r2SCAN run on tetragonal CsN3 finished: specific heat cv at 298 K = 0.420 J/(g K)
r2SCAN run on monoclinic SrBiCuOSe2 (space group P2_1/m) finished: specific heat cv at 298 K = 0.262 J/(g K)
r2SCAN+U run on rhombohedral Sc2VMoO6 (space group R3) finished: specific heat cv at 298 K = 0.572 J/(g K)
r2SCAN run on zinc-blende GaAs (space group F-43m) finished: specific heat cv at 298 K = 0.320 J/(g K)
r2SCAN+U run on trigonal Ba3MnRu2O9 (space group P-3m1) finished: specific heat cv at 298 K = 0.379 J/(g K)
r2SCAN+rVV10 run on Ca2SnS4 (space group Pnma) finished: specific heat cv at 298 K = 0.487 J/(g K)
r2SCAN run on monoclinic CdSiAsP (space group Cc) finished: specific heat cv at 298 K = 0.357 J/(g K)
r2SCAN run on orthorhombic CaY2Ge4O12 (space group Cmme) finished: specific heat cv at 298 K = 0.500 J/(g K)
r2SCAN+rVV10 run on monoclinic Ag2Al2TeSe3 (space group C2) finished: specific heat cv at 298 K = 0.292 J/(g K)
r2SCAN run on BaLa2O4 (space group Pnma) finished: specific heat cv at 298 K = 0.324 J/(g K)
r2SCAN run on orthorhombic Ca2SiS4 (space group Pnma) finished: specific heat cv at 298 K = 0.645 J/(g K)
r2SCAN+rVV10 run on monoclinic PS2 (space group C2) finished: specific heat cv at 298 K = 0.672 J/(g K)
r2SCAN run on Ba6SnNb4O18 (space group R-3m) finished: specific heat cv at 298 K = 0.365 J/(g K)
r2SCAN+U run on CrNb2O6 (space group C2/c) finished: specific heat cv at 298 K = 0.506 J/(g K)
r2SCAN run on dolomite-type BaTi(BO3)2 finished: specific heat cv at 298 K = 0.532 J/(g K)
r2SCAN+rVV10 run on triclinic NaMg2(SO3)2(OH)·H2O (space group P-1) finished: specific heat cv at 298 K = 0.936 J/(g K)